Computed values

crystal; system; functional; remark; energy of the final state relative to the neutral passivated site alone and a hole at the valence edge of Si0.75Ge0.25 [eV]
SiO2 on Si0.75Ge0.25(001) strained to Si; Si dangling bond (backed by two Si and one Ge, a centre of the Pb family) near the interface, 0.9 Å into the Si0.75Ge0.25 from interface 1, total charge +1, reaction: Si-H → bare Si + H in a nearby bond; HSE; "one path at one site in one model; the products have a lower arrangement; this method missed its lab check"; 2.03